First-principles data

| Formula | Symmetry | Case | Functional | Theoretical band gap [eV] |
|---|---|---|---|---|
| Y3AsTe2 | P-3m1, #164 | under biaxial strain of +1.5% in the (0001) plane | DFT-HSE06 | 0.0 |